Calculated properties

KScSiO4 (Pnma) was studied in r²SCAN, where its theoretical density equals 3.22 g/cm^3, its decomposition energy ΔEd (compound minus competing phases) equals 77 meV atom⁻¹ and its crystal binding energy relative to isolated atoms equals 6.06 eV atom⁻¹.
Cu2GeTeS2 (Cc) was studied in r²SCAN, where its theoretical density equals 5.20 g/cm^3, its decomposition energy ΔEd (compound minus competing phases) equals 22 meV atom⁻¹ and its crystal binding energy relative to isolated atoms equals 3.61 eV atom⁻¹.
Within PBEsol, the La-Co-Ga compound La3Co2Ga3 (C2/m) is found to have a theoretical density of 7.37 g/cm^3, a decomposition energy ΔEd (compound minus competing phases) of 9 meV atom⁻¹ and an electronic density of states at the Fermi level N(EF) of 0.57 per eV per atom.
monoclinic CoBa2Si2O7 was studied in r2SCAN+U, where its theoretical density equals 4.64 g/cm^3 and its decomposition energy ΔEd (compound minus competing phases) equals -20 meV atom⁻¹.
the Sc-Pt-Al compound Sc2Pt5Al (Pbam) was studied in r²SCAN, where its theoretical density equals 14.34 g/cm^3, its decomposition energy ΔEd (compound minus competing phases) equals 3 meV atom⁻¹, its crystal binding energy relative to isolated atoms equals 6.21 eV atom⁻¹ and its electronic density of states at the Fermi level N(EF) equals 0.58 per eV per atom.
Within r²SCAN, the Ni-Pt-Sn compound NiPtSn2 (P-3m1) is found to have a theoretical density of 10.95 g/cm^3, a decomposition energy ΔEd (compound minus competing phases) of -20 meV atom⁻¹, a crystal binding energy relative to isolated atoms of 4.65 eV atom⁻¹ and an electronic density of states at the Fermi level N(EF) of 0.41 per eV per atom.
Ir2GaB2 (Cmmm) (no spin) was studied in r²SCAN, where its theoretical density equals 13.95 g/cm^3, its crystal binding energy relative to isolated atoms equals 5.79 eV atom⁻¹ and its electronic density of states at the Fermi level N(EF) equals 0.286 per eV per atom.
the Li-Tl compound LiTl (Pm-3m) was studied in r²SCAN, where its theoretical density equals 8.58 g/cm^3, its decomposition energy ΔEd (compound minus competing phases) equals -27 meV atom⁻¹, its crystal binding energy relative to isolated atoms equals 2.08 eV atom⁻¹ and its electronic density of states at the Fermi level N(EF) equals 0.33 per eV per atom.
NiFe2O4 (P4122) was studied in r2SCAN+U, where its theoretical density equals 5.34 g/cm^3 and its decomposition energy ΔEd (compound minus competing phases) equals -32 meV atom⁻¹. Experiment gives NiFe2O4 (spinel, Fd-3m) a density of 5.37 g/cm³ (X-ray density).
ThMgSi2 (I41/amd) was studied in r²SCAN, where its theoretical density equals 6.29 g/cm^3, its decomposition energy ΔEd (compound minus competing phases) equals -7 meV atom⁻¹, its crystal binding energy relative to isolated atoms equals 4.77 eV atom⁻¹ and its electronic density of states at the Fermi level N(EF) equals 0.60 per eV per atom.
Within r2SCAN+U, VSb4O12 (P1) is found to have a theoretical density of 5.94 g/cm^3 and a decomposition energy ΔEd (compound minus competing phases) of 69 meV atom⁻¹.
O3-NaScO2 (R-3m) was studied in r²SCAN, where its theoretical density equals 3.58 g/cm^3 and its crystal binding energy relative to isolated atoms equals 5.81 eV atom⁻¹.
CuMg2O3 (Immm) was studied in r2SCAN+U, where its theoretical density equals 4.74 g/cm^3 and its decomposition energy ΔEd (compound minus competing phases) equals 66 meV atom⁻¹.
Mg3TeSe2 (Cc) was studied in r2SCAN+rVV10, where its theoretical density equals 3.51 g/cm^3, its decomposition energy ΔEd (compound minus competing phases) equals 27 meV atom⁻¹ and its crystal binding energy relative to isolated atoms equals 3.52 eV atom⁻¹.
Within r²SCAN, rhombohedral BiAlO3 (R3c) is found to have a theoretical density of 8.47 g/cm^3, a decomposition energy ΔEd (compound minus competing phases) of 53 meV atom⁻¹ and a crystal binding energy relative to isolated atoms of 5.14 eV atom⁻¹. In the lab, it shows a density of 8.201 g/cm³ (perovskite, from unit-cell volume).
ScMnGe (scandium manganese germanide) (P-62m) was studied in r²SCAN, where its theoretical density equals 5.53 g/cm^3, its decomposition energy ΔEd (compound minus competing phases) equals -48 meV atom⁻¹, its crystal binding energy relative to isolated atoms equals 4.39 eV atom⁻¹ and its electronic density of states at the Fermi level N(EF) equals 0.61 per eV per atom.
Within r2SCAN+rVV10, La4As3 (I-43d) is found to have a theoretical density of 6.70 g/cm^3, a decomposition energy ΔEd (compound minus competing phases) of 21 meV atom⁻¹, a crystal binding energy relative to isolated atoms of 5.28 eV atom⁻¹ and an electronic density of states at the Fermi level N(EF) of 1.05 per eV per atom.
Within r²SCAN, the Ti-Cu-Sn compound TiCuSn (P6_3mc) is found to have a theoretical density of 7.59 g/cm^3, a decomposition energy ΔEd (compound minus competing phases) of 8 meV atom⁻¹, a crystal binding energy relative to isolated atoms of 4.18 eV atom⁻¹ and an electronic density of states at the Fermi level N(EF) of 0.39 per eV per atom.
DyFe4Si2 (Pnnm) was studied in r²SCAN, where its theoretical density equals 7.41 g/cm^3, its decomposition energy ΔEd (compound minus competing phases) equals 20 meV atom⁻¹ and its electronic density of states at the Fermi level N(EF) equals 0.42 per eV per atom.
Li3BiZn2O6 (lithium bismuth zinc oxide) (C2/m) was studied in r²SCAN, where its theoretical density equals 6.29 g/cm^3, its decomposition energy ΔEd (compound minus competing phases) equals 18 meV atom⁻¹ and its crystal binding energy relative to isolated atoms equals 3.89 eV atom⁻¹.
Within r²SCAN, AgSbO3 (silver antimonate) (C2/m) is found to have a theoretical density of 6.52 g/cm^3 and a crystal binding energy relative to isolated atoms of 3.93 eV atom⁻¹.
Within r²SCAN, Ag2Se (Pnma) is found to have a theoretical density of 8.00 g/cm^3, a decomposition energy ΔEd (compound minus competing phases) of 9 meV atom⁻¹ and a crystal binding energy relative to isolated atoms of 2.88 eV atom⁻¹. In experiments on Ag2Se (P212121), the cohesive energy is 2.91 eV per atom (heats of formation). In experiments on Ag2Se (α, orthorhombic, P212121), the density is 8.24 g/cm³ (X-ray).
Ag2HgSiTe4 (I-4) was studied in r²SCAN, where its theoretical density equals 6.26 g/cm^3, its decomposition energy ΔEd (compound minus competing phases) equals -4 meV atom⁻¹ and its crystal binding energy relative to isolated atoms equals 2.63 eV atom⁻¹.
Ti3ZnN (titanium zinc nitride) (Pm-3m) was studied in r²SCAN, where its theoretical density equals 5.43 g/cm^3, its decomposition energy ΔEd (compound minus competing phases) equals 23 meV atom⁻¹, its crystal binding energy relative to isolated atoms equals 5.04 eV atom⁻¹ and its electronic density of states at the Fermi level N(EF) equals 0.61 per eV per atom.
Within r2SCAN+rVV10, K2SnAs2Se6 (P-3) is found to have a theoretical density of 4.31 g/cm^3, a decomposition energy ΔEd (compound minus competing phases) of -18 meV atom⁻¹ and a crystal binding energy relative to isolated atoms of 3.17 eV atom⁻¹.
CuNi3O6 (copper nickel oxide) (P-1) was studied in r²SCAN, where its theoretical density equals 5.46 g/cm^3, its decomposition energy ΔEd (compound minus competing phases) equals 27 meV atom⁻¹, its crystal binding energy relative to isolated atoms equals 4.44 eV atom⁻¹ and its electronic density of states at the Fermi level N(EF) equals 0.16 per eV per atom.
Hf3Ni4As4 (hafnium nickel arsenide) (Immm) was studied in r²SCAN, where its theoretical density equals 10.84 g/cm^3, its decomposition energy ΔEd (compound minus competing phases) equals 73 meV atom⁻¹, its crystal binding energy relative to isolated atoms equals 5.19 eV atom⁻¹ and its electronic density of states at the Fermi level N(EF) equals 0.40 per eV per atom.
Within r2SCAN+rVV10, AgCd2AlS4 (silver cadmium aluminum sulfide) (I-42m) is found to have a theoretical density of 4.41 g/cm^3, a decomposition energy ΔEd (compound minus competing phases) of 0 meV atom⁻¹ and a crystal binding energy relative to isolated atoms of 3.58 eV atom⁻¹.
Sc2O2Se (P63/mmc) was studied in r²SCAN, where its theoretical density equals 4.66 g/cm^3, its decomposition energy ΔEd (compound minus competing phases) equals 0 meV atom⁻¹ and its crystal binding energy relative to isolated atoms equals 6.48 eV atom⁻¹.
Within r2SCAN+rVV10, Rb2PbO2 (P-1) is found to have a theoretical density of 5.57 g/cm^3, a decomposition energy ΔEd (compound minus competing phases) of -13 meV atom⁻¹ and a crystal binding energy relative to isolated atoms of 3.48 eV atom⁻¹.
Within r2SCAN+U+rVV10, gillardite (Cu3NiO6H6Cl2) is found to have a theoretical density of 3.80 g/cm^3 and a decomposition energy ΔEd (compound minus competing phases) of -19 meV atom⁻¹.
LiRb2SbCl6 (Fm-3m) was studied in r²SCAN, where its theoretical density equals 3.04 g/cm^3, its decomposition energy ΔEd (compound minus competing phases) equals 19 meV atom⁻¹ and its crystal binding energy relative to isolated atoms equals 3.09 eV atom⁻¹.